{"compound": "aqueous equilibrium [PO3(OH)]²⁻ ⇌ [PO4]³⁻ + H⁺", "method": "r2SCAN-D4/SMD//B3LYP-D4 with 12 explicit outer waters", "remark": "the same calculation in ωB97M-V/SMD missed its lab check; the method's mean absolute error on like measurements is 2.6 log units", "pK_a at 25 °C": 9.0}
{"compound": "the gas-phase reaction Cu(NEt2) → CuH + EtN=CHMe", "method": "PBE0-D3(BJ)", "remark": "not checked against measurements", "ΔH_rxn at 298 K [kJ/mol]": 61.3, "entropy of reaction at 298 K and 1 bar [J/(mol K)]": 154}
{"compound": "Mo", "space_group": "Im-3m", "system": "Na_Mo", "method": "RPBE on r2SCAN geometries", "remark": "not checked against measurements", "heat of solution of Na from bulk sodium [eV]": 3.25}
{"compound": "amorphous In-Ga-Zn oxide (In:Ga:Zn = 4:1:1)", "system": "In atom (bonded to 5 O; to 4 O without the defect; 3.89 Å from the defect) at an O vacancy holding one H (charge -1; as H on metal; the missing O was bonded to 4 In; nearest metals In at 1.8 Å, In at 2.0 Å, In at 2.6 Å, In at 2.8 Å and In at 3.4 Å)", "method": "r2SCAN", "remark": "such values missed their lab check, which had only other elements; a learned potential made the glass; it may ionize in a larger cell; metals trap two of the electrons, and in HSE06 such forms are almost never as stable as charge +1; the sign means little, as η is near 1", "¹¹⁵In nuclear quadrupole coupling constant (C_Q) [MHz]": 174, "electric-field-gradient (EFG) asymmetry η": 0.98}